[DFT-PBE] PbBiO2Cl (space group Cmcm), +4.5% shear strain between [010] and [001]: average nearest-neighbour interatomic distance = 2.484 Å, shortest Bi–neighbor distance in the first coordination shell = 2.241 Å, longest Bi bond length in the first coordination shell = 2.254 Å
[HSE06@PBE] Rb2AgInCl6 double perovskite, (001) in-plane biaxial strain of -1.5%, no out-of-plane cell relaxation: computed VBM–CBM gap = 2.25 eV
[DFT-PBE] orthorhombic YHf2Nb (space group Pmm2): density = 9.666 g/cc, average nearest-neighbour interatomic distance = 3.072 Å, cell length a = 3.180 Å, lattice parameter b = 5.079 Å, unit-cell edge length c = 5.731 Å, ⟨dNN⟩ (Nb site, 12-fold coordination) = 3.178 Å
[PBE+D3(BJ)] WReS2Te2 (space group P-6m2), on the lattice of TiReS2Te2: density of states within about 0.2 eV of the Fermi energy = 0.588 states/eV per atom